{"formula": "cubic intermetallic HfCo₄Al", "sg": "F4̄3m, No. 216", "xc": "DFT (r2SCAN)", "states at Fermi level with spin-orbit coupling [per eV per atom]": 1.08, "cohesive energy with spin-orbit coupling [eV/atom]": 4.97}